DFT results

ZrNbSe4 in P2/m; r2SCAN+rVV10; L* 65; redness (a*) -1; CIELAB b* 13; CIE 1976 a,b chroma 13
tetragonal Ti$_2$ScYGe$_2$ in P4mm; r²SCAN; yttrium electric field gradient (V$_{zz}$) -3.89 ×10²¹ V/m²; η$_Q$(Y) 0.00; scandium electric field gradient (V$_{zz}$) -1.49 ×10²¹ V/m²; η$_Q$(Sc) 0.00; absolute value of eQV_zz/h at the scandium nucleus 7.95 MHz; highest zero-field quadrupole resonance frequency of the Sc nuclei 1.70 MHz
monoclinic VCaBaF$_7$ in P2$_1$/c; r2SCAN+U shifted to the HSE06 gap; direct optical absorption onset E$_{onset}$ at 1 μm⁻¹ 6.53 eV; computed onset energy in excess of the band gap E$_g$ 2.83 eV; direct optical absorption onset E$_{onset}$ at 10 μm⁻¹ 7.89 eV; coefficient of direct absorption for 589 nm light 0.00 per μm; photovoltaic efficiency limit of a 0.5 μm film from direct optical transitions 0.1 %
tetragonal Li$_3$NaSiO$_4$ in I4$_1$/a; HSE; computed minimum direct energy gap 6.51 eV; computed band gap in the presence of spin-orbit coupling 6.47 eV